First-principles data

RPBE//r2SCAN+rVV10 run on F-covered InP(110) at a coverage of 16.3 F atoms/nm², starting from the clean surface, cell area 1.47 nm² (remark: a rebuilt layer, which a real surface needn't reach; r2SCAN+rVV10 missed its lab check on level shifts) finished: change in vacuum level on surface modification, aligned to the potential in the slab interior = 0.52 eV
HSE06//r2SCAN+rVV10 run on initially bare a-Al2O3 after replacement of 7.2 O/nm² with F (2 F per O replaced), cell area 1.11 nm² (remark: a rebuilt layer, which a real surface needn't reach; one patch of a glass that a learned potential made; the slab may be too thin) finished: change in vacuum level on surface modification, aligned to the potential in the slab interior = 1.11 eV
r2SCAN+rVV10 run on hydroxylated bixbyite Y2O3(111) (3.1 bridging OH nm⁻²) after exchange of 3.1 OH nm⁻² for Cl, cell area 1.94 nm² finished: change in vacuum level on surface modification, aligned to the potential in the slab interior = 1.76 eV
rev-vdW-DF2//r2SCAN+rVV10 run on initially bare Si(100), with buckled dimers (p(2×2)), after adsorbing 3.4 HF per nm², 1.18 nm² cell (remark: r2SCAN+rVV10 missed its lab check on level shifts) finished: change in vacuum level on surface modification, aligned to the potential in the slab interior = 0.43 eV
HSE06//r2SCAN+rVV10 run on initially bare AlN(10-10), after adsorbing 9.7 HF per nm², 0.93 nm² cell (remark: a rebuilt layer, which a real surface needn't reach) finished: change in vacuum level on surface modification, aligned to the potential in the slab interior = 1.27 eV
RPBE//r2SCAN+rVV10 run on initially bare bixbyite In2O3(111), after replacing 0.6 O per nm² by S, cell area 1.78 nm² finished: change in vacuum level on surface modification, aligned to the potential in the slab interior = 0.15 eV
HSE06//r2SCAN+rVV10 run on hydroxylated monoclinic HfO2 (001) surface with 7.6 bridging OH/nm², after uptake of 3.8 HCl/nm², cell area 1.05 nm² finished: change in vacuum level on surface modification, aligned to the potential in the slab interior = 1.21 eV
rev-vdW-DF2//r2SCAN+rVV10 run on pristine GaN(10-10) after adsorption of 4.1 HCl/nm², cell area 0.99 nm² finished: change in vacuum level on surface modification, aligned to the potential in the slab interior = 1.22 eV